Simulation summary

SCAN+rVV10 predicts that a Cd-on-Al substitution in tetragonal NbNiAl2 [P4/mmm, No. 123] (sublattice concentration 1/16) has a DOS within ~0.4 eV of EF of 0.397 states/eV per atom.

GGA-PBEsol gives the (100) surface of Hf2Zr2VN5 [C2/m] (13.7 Å film) a vacuum work function of 3.92 eV.

BLYP+D3(BJ) predicts that a neutral Cd monovacancy in trigonal CdZn2STe2 [P3m1, No. 156] (supercell size: 24 atoms, reference: pure elements) (remark: doubtful: it includes the strain energy of another functional's geometry) has a formation energy E_f of 3.03 eV.

PBEsol+SOC gives cubic TaCo2 [Fd-3m, No. 227] a DOS within ~0.4 eV of EF of 1.402 states/eV per atom, a highest spin moment of any atom of 0.305 μB and a largest orbital moment magnitude on any atom of 0.031 μB.

HSE gives the tetragonal Zr4RuRh (110) surface [P4/mmm, No. 123] (thickness t = 6.9 Å) (remark: doubtful: it includes the strain energy of another functional's geometry) a surface energy σ of 1.85 J m-2.

HSE gives a Pb-on-Al substitution (site 2 of 2) in monoclinic InGaAlSb3 [Pm, No. 6] (sublattice concentration 1/4) a calculated ε(lowest unoccupied) − ε(highest occupied) of 0.000 eV.

r²SCAN gives Ti substituting for Zr in Zr [Fm-3m] (1 in 27) a unit-cell edge length a of 4.515 Å, a mean distance between the dopant and its 12 nearest neighbours of 3.156 Å and a change in average atomic volume of -0.879 %.

GGA-PBEsol gives the (010) surface of CaAuInGa [Cmc21] (15.8 Å film) a surface energy σ of 0.76 J m-2.

HSE gives tetragonal ordered CdSe0.25Te0.75 [P-4m2, No. 115] a calculated maximum gap around the Fermi energy of 1.488 eV and a calculated ε(lowest unoccupied) − ε(highest occupied) of 1.488 eV.

PET-MAD-S 1.6 (machine-learned potential) predicts that hexagonal Ca3AuIn3SiGe [P-6, No. 174] has an arithmetic mean of the Voigt and Reuss shear moduli of 38.71 GPa, an isotropic Young's modulus in the Voigt–Reuss–Hill (VRH) scheme of 94.38 GPa, a maximum zone-centre phonon frequency ω_max of the modelled cell of 248.7 cm^-1, a Ca3AuIn3Ge2–Ca3AuIn3Si2 mixing energy (P-62m endmembers as reference) of -0.333 meV atom⁻¹, a ν_VRH of 0.219 and a longitudinal sound velocity vl (polycrystalline) of 4.220 km s⁻¹.

r²SCAN+SOC predicts that tetragonal YRh2GaSi [P4/nmm, No. 129] has a DOS within ~0.4 eV of EF of 0.542 states/eV per atom.

GGA-PBEsol gives the monoclinic ordered Ga0.7Al0.3 (100) surface [C2/m, No. 12] (thickness t = 22.2 Å) a surface energy σ of 0.82 J m-2.

r²SCAN predicts that the (100) surface of InAl4PSb4 [I-4] (19.2 Å film) has a surface energy σ of 1.03 J m-2.

r²SCAN predicts that a Sn-on-Si substitution in triclinic Fe13Si2 [P-1, No. 2] (sublattice concentration 1/4) has a unit-cell edge length a of 4.075 Å, a unit-cell parameter b of 6.451 Å, a unit cell dimension c of 7.403 Å, a mean distance between the dopant and its 8 nearest neighbours of 2.591 Å and a change in average atomic volume of 3.003 %.

HSEsol predicts that a Cd-on-Ga substitution in trigonal Zr6CuGa2 [P31m, No. 157] (sublattice concentration 1/12) (remark: doubtful: the cells may differ in a second way, such as a distortion that only some of them made, so their differences needn't come from the stated change) has a DOS within ~0.4 eV of EF of 0.774 states/eV per atom.

TM gives cubic ordered Fe3Si0.25Ge0.75 [Pm-3m, No. 221] a DOS within ~0.4 eV of EF of 0.825 states/eV per atom, a spin polarisation near the Fermi level of -1.81 % and a highest spin moment of any atom of 2.598 μB.